r2SCAN predicts that MgCoNi (space group Imma, no. 74) has a net moment of 0.69 μB per atom.
r²SCAN+rVV10 predicts that Sb<sub>2</sub>TeSe<sub>2</sub> (space group R3m, no. 160) has a net moment of 0.00 μB per atom.
r2SCAN gives CrNb<sub>5</sub>WO<sub>4</sub> (space group P4/mmm, no. 123) a net moment of 0.00 μB per atom.
r²SCAN+rVV10 gives CsBi2VO6 (space group P-1) a net moment of 0.00 μB per atom.
r²SCAN+rVV10 gives PdZrF<sub>8</sub> (space group Pca2<sub>1</sub>, no. 29) a net moment of 0.00 μB per atom.
r²SCAN+rVV10 gives Sn<sub>2</sub>MoTe<sub>5</sub> (space group P3, no. 143) a net moment of 0.00 μB per atom.
r²SCAN+rVV10 gives La<sub>2</sub>SnO<sub>5</sub> (space group Pccn, no. 56) a net moment of 0.00 μB per atom.
r2SCAN gives Zr<sub>2</sub>NbN<sub>3</sub> (space group R3m, no. 160) a net moment of 0.00 μB per atom.
r²SCAN+rVV10 predicts that LaTiAs<sub>2</sub> (space group Fd-3m, no. 227) has a net moment of 0.00 μB per atom.
r2SCAN predicts that Bi<sub>2</sub>O<sub>3</sub> (space group P3<sub>2</sub>, no. 145) has a net moment of 0.00 μB per atom.
r2SCAN gives KNb4O5F (space group P4/mmm) a net moment of 0.00 μB per atom.
r²SCAN+rVV10 gives CdZn<sub>2</sub>TeSe<sub>2</sub> (space group Cc, no. 9) a net moment of 0.00 μB per atom.
PBEsol predicts that YCo<sub>2</sub>Cu<sub>3</sub> (space group P6/mmm, no. 191) has a net moment of 0.32 μB per atom.
r²SCAN+rVV10 gives CuInSnSiN<sub>4</sub> (space group P2<sub>1</sub>/c, no. 14) a net moment of 0.00 μB per atom.
r²SCANh predicts that LaSc(BH<sub>4</sub>)<sub>6</sub> (space group Fm-3, no. 202) has a net moment of 0.00 μB per atom.
r2SCAN gives TlCuFe2Se2S2 (space group Pm, No. 6) a net moment of 0.00 μB per atom.
r2SCAN gives Ba<sub>2</sub>RuO<sub>6</sub> (space group P2<sub>1</sub>/c, no. 14) a net moment of 0.34 μB per atom.
r²SCAN+rVV10 gives CoPtGa<sub>2</sub>Te<sub>6</sub> (space group R3, no. 146) (remark: the magnetic order is undecided) a net moment of 0.01 μB per atom.
r²SCAN+rVV10 predicts that CdZnGe2As4 (space group I-42m) has a net moment of 0.00 μB per atom.
r2SCAN predicts that CuIr<sub>2</sub>O<sub>5</sub> (space group Pc, no. 7) has a net moment of 0.01 μB per atom.
r²SCAN+U gives Hf<sub>2</sub>TiO<sub>5</sub> (space group P-1, no. 2) a net moment of 0.00 μB per atom.
r2SCAN gives FeB<sub>4</sub>N<sub>4</sub> (space group R-3m, no. 166) (remark: the magnetic order is undecided) a net moment of 0.33 μB per atom.
r2SCAN gives Pa2GaAs (space group Cmcm) (remark: the magnetic order is undecided) a net moment of 0.00 μB per atom.
r2SCAN gives PrScSiO<sub>5</sub> (space group P-1, no. 2) (remark: 4f moments left out) a net moment of 0.00 μB per atom.
r2SCAN predicts that BaZn<sub>4</sub>O<sub>5</sub> (space group C2, no. 5) has a net moment of 0.00 μB per atom.
r²SCAN+rVV10 predicts that Th<sub>2</sub>HfZr<sub>3</sub>Se<sub>6</sub>S<sub>6</sub> (space group P-1, no. 2) has a net moment of 0.00 μB per atom.
r²SCAN+rVV10 predicts that LaCo<sub>2</sub>As<sub>3</sub> (space group Pbcm, no. 57) (remark: the magnetic order is undecided) has a net moment of 0.19 μB per atom.
r2SCAN gives CoPb (space group Immm) (remark: the magnetic order is undecided) a net moment of 0.90 μB per atom.
r2SCAN gives Mg3Co2H12 (space group P-4m2) a net moment of 0.00 μB per atom.
HSE06 predicts that Na<sub>4</sub>CaCd<sub>3</sub>Zr<sub>2</sub>O<sub>10</sub> (space group P1, no. 1) has a net moment of 0.00 μB per atom.
r²SCAN+rVV10 gives SiSe<sub>3</sub> (space group Cmcm, no. 63) a net moment of 0.00 μB per atom.
r²SCAN+U predicts that BaFe<sub>2</sub>TiO<sub>6</sub> (space group R3m, no. 160) (remark: the magnetic order is undecided) has a net moment of 0.12 μB per atom.